With HSE06, we obtain for Pb2NiF6 (#164) (fixed Ba2NiF6 cell) an electron effective mass m* of 0.84 mₑ.